DFT results

- underdense amorphous InGaZnO4 of density 4.75 g/cm³, Ga atom (bonded to 4 O at 1.83 to 1.88 Å), undefected host, quenched structure no. 1: LAK on r2SCAN geometries (remark: such values missed their lab check; a learned potential made the glass) quadrupole coupling C_Q of ⁷¹Ga -13.4 MHz